{"compound": "Tl2ClBr", "space_group": "No. 123", "method": "PBEsol", "electron effective mass m* [mₑ]": 0.33}
{"compound": "AuKS", "space_group": "No. 63", "method": "PBEsol", "electron effective mass m* [mₑ]": 0.45}
{"compound": "BiLi2AsF12", "space_group": "No. 2", "system": "+0.8% (001) biaxial strain", "method": "PBE", "remark": "doubtful", "electron effective mass m* [mₑ]": 2.02}
{"compound": "Mo4SSe7", "space_group": "No. 156", "system": "+0.5% (0001) biaxial strain", "method": "PBE", "electron effective mass m* [mₑ]": 0.61}
{"compound": "TaBiSr2O6", "space_group": "No. 25", "method": "rev-vdW-DF2", "remark": "doubtful", "electron effective mass m* [mₑ]": 2.95}
{"compound": "GaInS2", "space_group": "No. 164", "method": "LDA", "electron effective mass m* [mₑ]": 0.14}
{"compound": "Y2GeSiO7", "space_group": "No. 12", "system": "-3% axial strain in the [100] direction", "method": "PBEsol", "electron effective mass m* [mₑ]": 0.48}
{"compound": "Mg3SiGe2N6", "space_group": "No. 159", "method": "PBE+D3(BJ)", "electron effective mass m* [mₑ]": 0.19}
{"compound": "β-BeO", "method": "r²SCAN", "electron effective mass m* [mₑ]": 0.58}
{"compound": "H4NF-I", "method": "r²SCAN", "electron effective mass m* [mₑ]": 0.63}
{"compound": "MoWS2Se2", "space_group": "No. 187", "method": "rev-vdW-DF2", "remark": "doubtful", "electron effective mass m* [mₑ]": 0.54}
{"compound": "ZnMg5O6", "space_group": "No. 187", "method": "r2SCAN+D4", "electron effective mass m* [mₑ]": 0.38}